Simulation summary

| crystal | space group | case | theory | remark | result |
|---|---|---|---|---|---|
| orthorhombic ScNb2In3 | Cmmm, #65 | - | r2SCAN | - | density 7.881 g/cm³; mean distance to the nearest neighbour 2.964 Å; lattice constant a 4.290 Å; lattice constant b 12.67 Å; lattice constant c 4.459 Å; mean distance from the Nb site to its 12 nearest neighbours 3.047 Å |
| tetragonal Cu2CdO4 | I41/a, #88 | (001) in-plane biaxial strain of +1.5% | SCAN0 | - | calculated smallest direct gap 2.729 eV |
| tetragonal Co2Pd2Ni | I4mm, #107 | - | LDA | - | net moment 0.88 μB/atom |
| triclinic C18H14O2Se2 | P-1, #2 | (010) in-plane biaxial strain of +1.5% | r2SCAN+rVV10+SOC | doubtful | mean electron mass 1.26 m_e |
| rhombohedral ordered Ba3Mo0.5W1.5O9 | R3, #146 | - | r2SCAN | - | energy of formation -2.91 eV/atom |
| tetragonal Na3GaI4 | I4/mmm, #139 | ε_[110] = +3%, uniaxial | r2SCAN | - | calculated smallest direct gap 2.324 eV |
| orthorhombic Ru2AlB2 | Cmmm, #65 | - | r2SCAN | - | calculated band gap 0.00 eV |
| monoclinic PtTaCl6 | C2/m, #12 | - | SevenNet-0 (machine-learned potential) | doubtful: it includes the strain energy of another functional's geometry | energy of formation -0.95 eV/atom |